Simulation summary

[DFT-r2SCAN] tetragonal MnCuAs in P4/nmm (remark: not the ground state; doubtful: it relaxed to a cell whose proportions differ from the given one's by over 8%; without LO-TO splitting): highest phonon wavenumber at q = 0 (without LO–TO splitting) = 223 cm-1
[DFT-PBEsol] rhombohedral LuFrSe2 in R-3m, +1.6% biaxial strain in the (10-10) plane, other dimensions held (remark: without LO-TO splitting): highest phonon wavenumber at q = 0 (without LO–TO splitting) = 163 cm-1
[DFT-HSE06] hexagonal PtMo in P-6m2 (remark: without LO-TO splitting): highest phonon wavenumber at q = 0 (without LO–TO splitting) = 217 cm-1
[DFT-HSE06] tetragonal SnHgK2Se4 in I-42m, -1.5% biaxial strain in the (001) plane (remark: without LO-TO splitting): highest phonon wavenumber at q = 0 (without LO–TO splitting) = 245 cm-1